Computed values

r²SCAN run on (001)-oriented yttrium metaphosphate surface (space group P21/m, #11), top layer YO, then O and 2 O finished: position of filled surface states above the valence band edge = 0.90 eV, unoccupied surface-state depth (E_c − E_ss) = 1.14 eV, mean of the two principal surface stresses (tension positive) = -0.1 N/m
r²SCAN run on (2-21)-oriented sodium orthostannate surface (space group P-1, #2), top layer NaO (out of Na4SnO4), then Na3SnO3 (out of Na4SnO4) and Na4SnO4 finished: position of filled surface states above the valence band edge = 0.76 eV, mean of the two principal surface stresses (tension positive) = -0.3 N/m
r²SCAN run on Y2O2(O2) (space group C2/m, #12), (11-1) surface, top layer O, then O and Y finished: position of filled surface states above the valence band edge = 0.52 eV, mean of the two principal surface stresses (tension positive) = 1.8 N/m
r²SCAN run on (102)-oriented ordered Hf0.5Zr0.5O2 surface (space group P21, #4), top layer ZrO, then HfO finished: position of filled surface states above the valence band edge = 0.48 eV, mean of the two principal surface stresses (tension positive) = -1.5 N/m
r²SCAN+U run on K2Fe(SO4)F3 (space group Pbcn), (010) surface, ending in 2 O over S, 2 O, 2 K, F and 2 F finished: position of filled surface states above the valence band edge = 0.67 eV, unoccupied surface-state depth (E_c − E_ss) = 0.12 eV, mean of the two principal surface stresses (tension positive) = -0.3 N/m
r²SCAN run on (110)-oriented sillenite Bi12GeO20 surface, top layer half a layer of Bi, then 3 O finished: position of filled surface states above the valence band edge = 0.13 eV, mean of the two principal surface stresses (tension positive) = 0.0 N/m
r²SCAN+U run on SrW2O6 (space group C2/m), (021) surface, ending in O over O and W finished: position of filled surface states above the valence band edge = 0.22 eV, mean of the two principal surface stresses (tension positive) = -0.4 N/m
r²SCAN run on (001)-oriented Sr2Mg(BO3)2 surface (space group C2/m, #12), top layer Sr, then 2 O finished: position of filled surface states above the valence band edge = 0.19 eV, mean of the two principal surface stresses (tension positive) = 0.1 N/m
r²SCAN+U run on (0001)-oriented molybdenum trifluoride surface (space group R-3c, #167), top layer half a layer of Mo, then 3 F finished: position of filled surface states above the valence band edge = 0.53 eV, unoccupied surface-state depth (E_c − E_ss) = 1.67 eV, mean of the two principal surface stresses (tension positive) = -0.3 N/m
r²SCAN+rVV10 run on (010)-oriented Ba2GeS4 surface (space group Pnma, #62), top layer S, then Ba2GeS2 finished: position of filled surface states above the valence band edge = 0.16 eV, mean of the two principal surface stresses (tension positive) = 0.0 N/m
r²SCAN run on (110)-oriented YMoN3 surface (space group C2/c, #15), top layer half a layer of N, then Y finished: position of filled surface states above the valence band edge = 0.46 eV, mean of the two principal surface stresses (tension positive) = 1.1 N/m
r²SCAN run on Ca2SiB2O7 (space group P-421m), (201) surface, ending in 2 O over O finished: position of filled surface states above the valence band edge = 0.43 eV, unoccupied surface-state depth (E_c − E_ss) = 0.79 eV, mean of the two principal surface stresses (tension positive) = 1.1 N/m
r²SCAN+rVV10 run on (10-14)-oriented C18H6Ca3O12 surface (space group R-3, #148), top layer O (out of CaO), then HCO (out of H2C4O), half a layer of C4O2, HC3 (out of H2C4O), Ca (out of CaO) and 2 C finished: position of filled surface states above the valence band edge = 1.40 eV, mean of the two principal surface stresses (tension positive) = -0.1 N/m
r²SCAN+U run on (100)-oriented Ga2AlVO6 surface (space group C2/c, #15), top layer Ga, then O finished: position of filled surface states above the valence band edge = 0.98 eV, mean of the two principal surface stresses (tension positive) = -2.6 N/m
r²SCAN run on (001)-oriented scheelite-type CaZnF4 surface, top layer 2 F, then CaZn finished: position of filled surface states above the valence band edge = 0.37 eV, mean of the two principal surface stresses (tension positive) = 0.6 N/m
r²SCAN+rVV10 run on (10-10)-oriented La3CuSnSe7 surface (space group P63, #173), top layer half a layer of Cu, then Se finished: position of filled surface states above the valence band edge = 0.27 eV, mean of the two principal surface stresses (tension positive) = 0.2 N/m
r²SCAN run on K-phase YSiO2N (space group C2/c), (110) surface, ending in N over Si finished: position of filled surface states above the valence band edge = 0.70 eV, unoccupied surface-state depth (E_c − E_ss) = 0.67 eV, mean of the two principal surface stresses (tension positive) = 0.4 N/m
r²SCAN+U run on Fe2(SeO4)3 (space group P21/c), (10-1) surface, ending in 3 O over O, Se and O finished: position of filled surface states above the valence band edge = 1.51 eV, mean of the two principal surface stresses (tension positive) = 0.4 N/m
r²SCAN+rVV10 run on (010)-oriented Cs2Ge2Se5 surface (space group C2/c, #15), top layer Se, then 2 Se finished: position of filled surface states above the valence band edge = 0.18 eV, mean of the two principal surface stresses (tension positive) = 0.1 N/m
r²SCAN+U run on (010)-oriented Ca2MnHfO6 surface (space group P21/c, #14), top layer O, then O and Ca finished: position of filled surface states above the valence band edge = 0.72 eV, unoccupied surface-state depth (E_c − E_ss) = 0.26 eV, mean of the two principal surface stresses (tension positive) = 0.6 N/m
r²SCAN run on (10-1)-oriented BaSb2B4O12 surface (space group C2/c, #15), top layer half a layer of O, then half a layer of O, B, half a layer of O, O, O, half a layer of O and B finished: position of filled surface states above the valence band edge = 1.09 eV, unoccupied surface-state depth (E_c − E_ss) = 0.30 eV, mean of the two principal surface stresses (tension positive) = 2.5 N/m
r²SCAN run on (10-1)-oriented Ba2Pd(AsO4)2 surface (space group C2/m, #12), top layer O, then O finished: position of filled surface states above the valence band edge = 0.64 eV, unoccupied surface-state depth (E_c − E_ss) = 0.13 eV, mean of the two principal surface stresses (tension positive) = -0.2 N/m
r²SCAN run on TlPrMo2O8 (space group P4/nnc), (112) surface, ending in O over O (remark: 4f levels left out) finished: position of filled surface states above the valence band edge = 0.16 eV, mean of the two principal surface stresses (tension positive) = 0.7 N/m
r²SCAN run on MgAlO(PO4) (space group P21/c, #14), (100) surface, top layer Mg, then O finished: position of filled surface states above the valence band edge = 0.56 eV, unoccupied surface-state depth (E_c − E_ss) = 0.10 eV, mean of the two principal surface stresses (tension positive) = 1.1 N/m
r²SCAN+rVV10 run on (110)-oriented Ba2Al2S5 surface (space group C2/c, #15), top layer S, then Ba finished: position of filled surface states above the valence band edge = 0.86 eV, unoccupied surface-state depth (E_c − E_ss) = 0.28 eV, mean of the two principal surface stresses (tension positive) = 0.3 N/m
r²SCAN run on (101)-oriented La2SnO5 surface (space group Pnma, #62), top layer SnO2, then LaO2 finished: position of filled surface states above the valence band edge = 0.28 eV, unoccupied surface-state depth (E_c − E_ss) = 2.19 eV, mean of the two principal surface stresses (tension positive) = 0.4 N/m
r²SCAN+rVV10 run on BaTe (space group Pm-3m), (110) surface, ending in BaTe over BaTe finished: position of filled surface states above the valence band edge = 0.28 eV, mean of the two principal surface stresses (tension positive) = 0.7 N/m
r²SCAN+rVV10 run on ZrP2S7 (space group Fddd), (111) surface, ending in 2 S over S, P and 2 S finished: position of filled surface states above the valence band edge = 0.18 eV, mean of the two principal surface stresses (tension positive) = -0.1 N/m
r²SCAN+rVV10 run on Ge4Se3S (space group P-1), (1-12) surface, ending in SeS over 2 Se and 4 Ge finished: position of filled surface states above the valence band edge = 0.12 eV, mean of the two principal surface stresses (tension positive) = 0.2 N/m
r²SCAN+rVV10 run on (010)-oriented ordered MgSe0.75S0.25 surface (space group Pmn21, #31), top layer Mg2SeS, then Mg2Se2 finished: position of filled surface states above the valence band edge = 0.15 eV, mean of the two principal surface stresses (tension positive) = -0.1 N/m
r²SCAN run on Zn3V2O8 (space group Cmce), (130) surface, ending in O (out of ZnO2) over O (out of VO), Zn, half a plane of O, V (out of VO), O, ZnO (out of ZnO2) and O finished: position of filled surface states above the valence band edge = 0.28 eV, mean of the two principal surface stresses (tension positive) = 1.0 N/m
r²SCAN run on post-perovskite MgGeO3 (space group Cmcm), (001) surface, ending in half a plane of MgO over O finished: position of filled surface states above the valence band edge = 1.44 eV, mean of the two principal surface stresses (tension positive) = -6.1 N/m